NaMnGe in P4/nmm by r²SCAN -> formation energy -0.19 eV per atom
KRhCd$_{3}$ in Imma, No. 74 by r²SCAN -> formation energy -0.13 eV per atom
ThPb$_{3}$ in Pm-3m, No. 221 by r²SCAN -> formation energy -0.32 eV per atom
ordered Hg$_{0.75}$Zn$_{0.25}$Se in I-42m, No. 121 by r2SCANh -> formation energy -0.44 eV per atom
MoGe in P2$_{1}$3, No. 198 by r2SCAN+rVV10 -> formation energy -0.10 eV per atom
Zn4Fe4CrRh3O16 in C2/m by HSE -> formation energy -1.57 eV per atom
Sn$_{7}$VO$_{16}$ in C2, No. 5 by r2SCANh -> formation energy -1.94 eV per atom
BiHgO$_{3}$ in R3, No. 146 by r2SCAN+rVV10 -> formation energy -0.80 eV per atom
double perovskite Ba$_{2}$DySbO$_{6}$ by r²SCAN -> formation energy -2.96 eV per atom
hexagonal vanadium disilicide by r²SCAN -> formation energy -0.46 eV per atom [experiment: formation enthalpy = -125.6 kJ/mol (hexagonal)]
fergusonite-type samarium tantalate by HSE -> formation energy -3.36 eV per atom
Sr$_{2}$Cu$_{2}$In in R-3m, No. 166 by r2SCAN+rVV10 -> formation energy -0.16 eV per atom
Sr$_{4}$V$_{4}$O$_{11}$ in Pm, No. 6 by r²SCAN -> formation energy -2.94 eV per atom
YNiAl$_{2}$ in Cmcm, No. 63 by GGA-PBEsol -> formation energy -0.66 eV per atom
Mg$_{3}$InGaO$_{6}$ in R3m, No. 160 by HSEsol -> formation energy -2.39 eV per atom
Sr$_{3}$Au$_{2}$ in R-3, No. 148 by r2SCAN+rVV10 -> formation energy -0.66 eV per atom
Zr$_{63}$Ru in Im-3m, No. 229 by r²SCAN -> formation energy 0.08 eV per atom
Ti$_{7}$Rh in Immm, No. 71 by r²SCAN -> formation energy -0.20 eV per atom
AgHg$_{2}$ in I4/mcm, No. 140 by r2SCAN+rVV10 -> formation energy 0.03 eV per atom
Pt$_{5}$S$_{4}$ in P2$_{1}$/c, No. 14 by r2SCAN+rVV10 -> formation energy -0.41 eV per atom
AgZn$_{6}$InTe$_{8}$ in P-42m, No. 111 by r2SCAN+rVV10 -> formation energy -0.47 eV per atom
La$_{16}$Pd$_{15}$GeSb$_{32}$ in I-42m, No. 121 by r2SCAN+rVV10 -> formation energy -0.97 eV per atom
Fe$_{2}$Sn$_{13}$ in P-1, No. 2 by r²SCAN -> formation energy 0.20 eV per atom
Zr$_{5}$Sn$_{3}$C in P6$_{3}$/mcm, No. 193 by r²SCAN -> formation energy -0.77 eV per atom
Ga$_{4}$SiC$_{4}$ in P6$_{3}$mc, No. 186 by r2SCAN+rVV10 -> formation energy 0.34 eV per atom
BaPr$_{2}$NiO$_{5}$ in Immm, No. 71 by r2SCAN+U+rVV10 -> formation energy -2.97 eV per atom
YRh4Ga3 in R-3m by r²SCAN -> formation energy -0.80 eV per atom
TiNb$_{2}$ in Cmcm, No. 63 by GGA-PBEsol -> formation energy 0.04 eV per atom
Ca$_{2}$NdSbO$_{6}$ in P2$_{1}$/c, No. 14 by r²SCAN -> formation energy -2.85 eV per atom
SmZn$_{2}$Ga$_{2}$ in I4/mmm, No. 139 by r²SCAN -> formation energy -0.56 eV per atom
lithium metathioborate (LiBS$_{2}$) in I-42d, No. 122 by HSE -> formation energy -0.89 eV per atom
Ag$_{2}$HgSiS$_{4}$ in Pmn2$_{1}$, No. 31 by r2SCAN+rVV10 -> formation energy -0.41 eV per atom